First-principles data

[transition-state theory on HSE06-D3(BJ)//r2SCAN+rVV10] hydroxylated (101) surface of α-cristobalite SiO2, 4.9 OH nm⁻², all single silanols, reaction O-H* + Si2Cl6 → O-Si(SiCl3)Cl2* + HCl (first ligand exchange; SiCl3 = trichlorosilyl), 1.63 nm² supercell (remark: r2SCAN+rVV10 missed its lab check on barriers): log10 r (r in s⁻¹ per free site), from the gas phase at 1 Torr and 100 °C = -1.3, log10 r (r in s⁻¹ per free site), from the gas phase at 1 Torr and 200 °C = -1.2, log10 r (r in s⁻¹ per free site), from the gas phase at 1 Torr and 300 °C = -1.1, log10 r (r in s⁻¹ per free site), from the gas phase at 1 Torr and 400 °C = -1.0, log10 k_ads→TS (k in s⁻¹) at 100 °C = 2.9, log10 k_ads→TS (k in s⁻¹) at 200 °C = 4.8
[transition-state theory on rev-vdW-DF2//r2SCAN+rVV10] Si(100)-(2×1) surface with every surface dimer terminated by one H per atom, etch step (*Si)2(*SiH)SiH + H2(g) → (*Si)(*SiH)SiH2 + *SiH (H2 breaking the Si-Si back bond), 1.18 nm² supercell (remark: r2SCAN+rVV10 missed its lab check on barriers): log10 r (r in s⁻¹ per free site) from the gas phase at 1 Torr, 25 °C = -37.2, log10 r (r in s⁻¹ per free site) from the gas phase at 1 Torr, 250 °C = -19.5, log10 r (r in s⁻¹ per free site) from the gas phase at 1 Torr, 600 °C = -10.1